First-principles data

c-boron nitride, C incorporated on the B sublattice adjacent to C incorporated on the B sublattice (CB–CB), charge 0, C2v symmetry
functional: HSE06 at r2SCAN's lattice
C–N separation averaged over 3 neighbouring N atoms around the defect's other C atom: 1.467 Å
mean separation of one of the defect's two carbon atoms from 3 neighbouring nitrogen atoms: 1.467 Å